We ran TM on the (0 1 0) facet of CaYO₂Cl (C2/m) (7.9 Å thin film) (remark: doubtful: it includes the strain energy of another functional's geometry) and found that its surface energy γ is 0.9 J/m2.